First-principles data

formula, space group, system, theory, remark, result
O-site F dopant in amorphous InGaZnO (In/Ga/Zn = 3/2/1), -, "mean over sites, Fermi level at the conduction band minimum, against ½F2 and ½O2", DD-PBE0, "a learned potential made the glass; not checked against measurements; some of its traps are shallow in r2SCAN, and may ionise in a larger cell", ΔEf (charge -1) 0.25 eV
"methylated amorphous SiO2 (a model of SiOCH), with 2.8 Si-CH3 and 1.4 OH per nm², carrying the product of O-H* + Mo(NtBu)2(NMe2)2 → O-Mo(NtBu)2(NMe2)* + HNMe2", -, "reaction Mo(NtBu)2(NMe2)* + H2 → MoH(NtBu)(NHtBu)(NMe2)*, 1.45 nm² supercell, gas pressure 10 Pa", transition-state theory on HSE06-D3(BJ)//r2SCAN+rVV10, not checked against measurements; one patch of a glass that a learned potential made; the reference surface relaxed to a lower form; the slab may have a lower form; with estimated vibrations, "log10 of the surface reaction rate constant relative to the adsorbed state, k in s⁻¹, T = 250 °C -4.0"
one H2 molecule on free-standing pristine monolayer 1H-TaS2, -, -, RPBE-D3(0) on rev-vdW-DF2 geometries, "r2SCAN+rVV10 missed its lab check on the few such cases measured; one such state, which may not be the lowest", energy relative to the free gas (dissociated and chemisorbed) -0.87 eV
clean Si0.25Ge0.75(001)-2×1, -, "band of the antisymmetric Ge-H stretch of GeH3 bonded to Si (one mode per cell) at the reacting site after the step GeH4(g) → GeH3* + H* (at the two atoms of one dimer (bare Si and bare Si)), simulation cell of 2.5 nm²", rev-vdW-DF2, the product may have lower forms, harmonic normal-mode frequency 2060 1/cm
transition structure for Ru(CH3O)(OH)F4 formation by gas-phase addition of CH3OH to RuOF4, -, singlet PES, ωB97X-D3(BJ), spin-contaminated, modulus of the imaginary frequency ω‡ 1593 1/cm; sum of Hirshfeld charges on the atoms of the first reactant -0.12 e; magnitude of the net spin population on the first reactant's atoms 0.13
polar orthorhombic (Pca21) Hf0.5Zr0.5O2 with Al on 6.25% of the cation sites and compensating vacancies on 1.56% of the O sites, -, "(111)-oriented film at -1% biaxial strain, single Hf15Zr15Al2O63 special quasirandom structure", DFT (LDA), not checked against measurements, "mean static k value at fixed strain 25.4; low-frequency dielectric constant along the growth direction at constant strain 26.9; average ion-clamped dielectric constant ε∞ 5.22; static dielectric tensor component ε11 at fixed strain, with 1 along the long axis a 19.7; εb at fixed strain (static) 24.9; static relative permittivity εr along the polar c-axis at constant strain 31.5"
a-InZnO (In:Zn = 1:2), -, "O atom (bonded to 2 In and 2 Zn; 3.66 Å from the defect) at interstitial H (charge +1; as a hydroxyl; nearest metals Zn at 2.4 Å, Zn at 2.6 Å, Zn at 2.6 Å, Zn at 2.6 Å and Zn at 2.7 Å)", HSE06 on r2SCAN geometries, such values missed their lab check; a learned potential made the glass; the structure isn't a minimum in HSE06, ¹⁷O C_Q 1.26 MHz
H3PO4-mediated hydrolytic scission of the Si–O bond in aqueous Si(OH)3-OGa(OH)2(H2O) (a molecular model of gallium silicate), -, "3 additional explicit water molecules, 1 M etchant, associative pathway, not the lowest path found", PBE0-D3(BJ)/SMD//B3LYP-D4, "this method missed its lab check; the metal has fewer neighbors than in many solids, so may react far more easily than its film; the metal may hold too few waters; forms with a further bridge, which can be much lower, were left out", Gibbs free energy of activation ΔG‡ at 25 °C for the greatest climb from the reactants or any previously reached minimum 81.5 kJ mol⁻¹
an isolated pair of neutral Ca and Tc atoms, -, "lowest electronic state found, relative to the separate atoms", scalar-relativistic ωB97M-V, not checked against measurements, interatomic potential at 2 Å 0.525 eV; interatomic potential at 2.2 Å -0.100 eV
NiAs-type SnCu, -, -, DFT (r2SCAN), not checked against measurements, "SF, summed over both spins 33.2 Å⁻²; vF (Fermi-surface average) 12.8 ×10⁵ m/s; DOS at EF 0.308 states/(eV atom)"
Langmuir–Hinshelwood step cyclo[C(CH)CHCHCHCH](a) + O(a) → cyclo[C(C)CHCHCHCH](a) + OH(a) over Ru(0001), -, -, harmonic transition-state theory on r2SCAN+rVV10//rev-vdW-DF2, the same calculation in rev-vdW-DF2 missed its lab check on barriers, "log10(kf/s⁻¹) at 200 °C, per site at unit coverages -2.4; log10(kf/s⁻¹) at 300 °C, per site at unit coverages 0.4; log10(kf/s⁻¹) at 400 °C, per site at unit coverages 2.3; log10 of the site-normalized backward rate constant in s⁻¹ at unit coverages, 300 °C 4.3"
"SiH(SiH3)2-Cl + OH⁻ (Si-Cl cleavage in water, cluster model of halogen-etched Si)", -, "extra explicit H2O: 3, etchant: 1 mol/L, pathway: direct, no adduct", ωB97M-V/C-PCM//B3LYP-D4, this method missed its lab check, "Gibbs free energy of association of the separated reactants into the reactant complex at 25 °C 37.1 kJ mol⁻¹; relative Gibbs energy of the post-reaction complex (25 °C, separated reactants as zero) -90.9 kJ mol⁻¹"
SiC, P63mc, "recoiling C atom, 4H polytype, on one of the polytype's inequivalent sites, bonded to 4 Si, 192-atom cell at 0 K, kicked about 3° off the line of one of its bonds, towards that neighbour, 3° from pointing at a bonded neighbour, 68° from the c axis, on a line that passes 0.1 Å from the Si atom 1.9 Å ahead, one trajectory after a recoil of 42.8 eV", r2SCAN molecular dynamics, -, PKA displacement at t = 24.45 fs 1.33 angstrom; PKA displacement at t = 36.17 fs 1.92 angstrom; PKA displacement at t = 55.23 fs 1.42 angstrom; PKA displacement at t = 80.17 fs 0.42 angstrom; PKA displacement at t = 121.24 fs 0.87 angstrom; PKA displacement at t = 181.43 fs 0.74 angstrom
a shorted capacitor of wurtzite Zn0.67Mg0.33O (0001) between N-ended TaN(111) electrodes, -, "8 cation planes thick, ordered alloy with zigzag chains of the rarer cation, rock-salt TaN strained to fit the film, abrupt single-domain model, planes counted from the interface that the polarization points away from", r2SCAN+rVV10, not checked against measurements; an electrode reconstructed, mean Bader charge per cation in cation plane 7 1.41 e; mean Bader charge per cation in cation plane 8 1.39 e
substitutional Mg–Hf pair on Ga sites at the 180° (10-10) domain wall of wurtzite GaN, -, "inversion domain boundary of zigzag IDB* type, charge state 0, defect occupying (0.333, 0.667, 0) and (-0.333, 0.333, -0.5) in paraelectric-cell coordinates, wall area per defect 99 Å², wall advancing as a flat plane", r2SCAN on r2SCAN+rVV10 geometries, not checked against measurements, "overall energy barrier for the domain wall to pass the defect, easier direction 3.524 eV; overall energy barrier for the domain wall to pass the defect, harder direction 3.560 eV; total barrier to moving the same area of domain wall with no defect present 3.418 eV"
gaseous HfCpH2, -, name: (cyclopentadienyl)dihydridohafnium, ωB97M-V without VV10//ωB97X-D3(BJ), -, dipole moment μ 2.40 D
an adlayer of EtCp on Si-terminated CoSi2(111), -, 1.49 nm² cell, optB88-vdW//rev-vdW-DF2, not checked against measurements; lies above a mixture of thinner and denser layers in rev-vdW-DF2, "ΔEf per adsorbate at 3.4 nm^-2 vs. CH4(g) and H2(g), mean 6.62 eV"
amorphous In-Ga-Zn oxide (In:Ga:Zn = 1:4:1), -, "Ga atom (bonded to 4 O at 1.79 to 1.87 Å), defect-free, quenched sample 2", HSE06 on r2SCAN geometries, "such values missed their lab check; a learned potential made the glass; the sign means little, as η is near 1", ⁷¹Ga C_Q -16.1 MHz
wurtzite Al0.67Sc0.33N with 4.17% Ca and 4.17% Ti on the cation sublattice, -, "σ = 0, single SQS configuration, Al28Sc16Ti2Ca2N48", DFT (LDA), -, piezoelectrically stiffened longitudinal sound velocity along the c axis 8.20 km/s
gas-phase reaction CHCCHCHCCH → CHCCHCHCC + H, -, -, a collision-limit estimate on ωB97M-V//PBE0-D3(BJ) with Lindemann falloff, not checked against measurements, "log10 of an upper bound on the rate constant in s⁻¹ at 300 °C, in 100 Pa of N2 -30.6"
InGaZnO4 in the amorphous state, -, "O atom (neighbours Ga at 1.84 Å (which has 4 O), Ga at 1.87 Å (5 O), In at 2.09 Å (5 O); 2.75 Å from the defect) at an O vacancy holding one H (charge +1; as H on metal; the missing O was bonded to 1 In, 1 Ga and 1 Zn; nearest metals Ga at 2.0 Å, In at 2.3 Å, Zn at 2.5 Å, Ga at 2.8 Å and Ga at 3.2 Å)", HSE06 ΔSCF on r2SCAN geometries, "not checked against measurements; a learned potential made the glass; without the cell's charged background, about 0.2 eV higher per unit of positive charge", oxygen 1s core-level binding energy minus its mean value in the film without defects 0.37 eV
ZB indium phosphide, -, "indium-site silver, -2 charge state, excluding phonon scattering by free carriers", PBEsol (partly with r2SCAN force constants) + T-matrix and Boltzmann transport, the same calculation in r2SCAN missed its lab check on dopants that give free carriers; the defect's scattering is probably a little low; the change in the bonds probably reaches beyond the atoms calculated, number density of defects degrading the 300 K lattice thermal conductivity by 10% 7.2e+18 cm⁻³; number density of defects degrading the 300 K lattice thermal conductivity by 50% 1.3e+20 cm⁻³
electron-impact polar dissociation of Pd(OAc) gas to OAc⁻ + Pd⁺, -, -, B2GP-PLYP-D3(BJ)//ωB97X-D3(BJ), not checked against measurements, thermochemical threshold Eth(0 K) 7.93 eV
Al3Ta, I4/mmm, "jump of one host Al atom into a neighboring Al vacancy, 2.86 Å jump with fractional vector 0, -0.5, 0.25, from the 2b Al site to the 4d Al site, D022 structure", LAK + a wind-force scattering model, "the same calculation in r2SCAN missed its lab check; may be far off, as the crystal has few carriers; the calculated sign isn't robust; its sign is often wrong in transition metals", electron-wind coefficient K = Z*_wind ρ for current along the jump (negative for a push along the electron flow) -26 uOhm cm
ZrO2, P42/nmc, interstitial Ar, DD-RSH-CAM, -, "closest argon–zirconium distance, charge state +4 2.45 angstrom; closest argon–oxygen distance, charge state +2 2.36 angstrom; closest argon–oxygen distance, charge state 0 2.41 angstrom; closest argon–oxygen distance, charge state -1 2.41 angstrom"
AlH2* + CuCl* → AlH2Cl* + Cu* step on the (001) surface of θ-CuAl2 with Al termination, -, -, harmonic transition-state theory on optB88-vdW//rev-vdW-DF2, "the same calculation in rev-vdW-DF2 missed its lab check on barriers; the saddle is only one stage's, and another may be higher; a lower minimum lies just before the saddle; DFT didn't follow the whole path", "log10(kf/s⁻¹) at 200 °C, per site at unit coverages 9.0; log10(kf/s⁻¹) at 300 °C, per site at unit coverages 9.6; log10(kf/s⁻¹) at 400 °C, per site at unit coverages 10.1"
Si3N4 in the amorphous state, -, "reaction Si-N + HF → Si-F + H-N of one molecule with one Si-N bond, attack on the Si of an SiN4 unit at one 1.63 Å bond chosen for a low saddle point, leaving N shared by 2 Si with a bridging angle of 113°", r2SCAN on r2SCAN+rVV10 geometries, the same calculation in r2SCAN+rVV10 missed its lab check on reaction energies; a learned potential made the glass; the molecule splits at another bond first; the attacked bond doesn't fully break, E(product) − E(empty glass) − E(free molecule) -0.92 eV
gas-phase dissociative ionization e⁻ + SiMe2Br → SiMe2 + Br⁺ + 2 e⁻, -, -, PBE0-D3(BJ)//ωB97X-D3(BJ), not checked against measurements, thermochemical threshold Eth(0 K) 15.06 eV
the gas-phase reaction SiCl3N(C(CH3)(NCH(CH3)2))(CH(CH3)2) → CH3CH(CH3)NC(CH3)NC(CH3)CH3 + SiHCl3, -, -, RPBE//PBE0-D3(BJ), not checked against measurements, enthalpy change for the reaction at 298 K 79.1 kJ mol⁻¹
wurtzite zinc oxide, -, "pair made of oxygen-site sulfur and oxygen-site sulfur, charge +2, atom: S with 1 S at 2.16 Å and 4 Zn at 2.33 to 2.74 Å, part of the defect", r2SCAN ΔSCF, "such values missed their lab check, which had only other elements; less sure, as charge may have moved towards the hole", S 2p binding energy minus that of sulfur substituting for oxygen in charge state 0 2.37 eV; final-state contribution to the S 2p core-level shift relative to S on the O site in charge state 0 -0.38 eV
rutile (100) TiO2/ZrO2 SL, -, "2 and 2 cation planes in turn, stress-free, space group Pc, the ideal rutile cell's axes, single domain at 0 K and fixed strain", r2SCAN+rVV10 with PBEsol's Born charges and ε∞, "this method missed its lab check; the cell is polar, so this may be a frozen ferroelectric's response; undoped rutile TiO2 comes out much too soft", average static permittivity ⟨εs⟩ 42.9; static dielectric constant perpendicular to the layers 43.8; total (electronic + ionic) dielectric constant along a 43.8; static κ along the b axis 48.6; total (ionic + electronic) dielectric constant in the c direction 36.4
zinc blende boron nitride, -, "boron-site nickel, neutral defect with 3 unpaired electrons, concentration 1 × 10²⁰ cm⁻³", r2SCAN + T-matrix and Boltzmann transport, this method missed its lab check; leaves out scattering by the defect's spin or reorientation, κ_lat at 300 K with the defects modeled as pure mass disorder 374 W/m·K; phonon thermal conductivity at 300 K with defect-induced force-constant changes but no mass difference 502 W/m·K